Computed values

crystal  method  remark  dissociation energy at 0 K [eV]
bond cleavage in gaseous RuOCl3⁻ yielding RuOCl2⁻ and a neutral Cl atom  ωB97M-V//ωB97X-D3(BJ)  not checked against measurements  3.13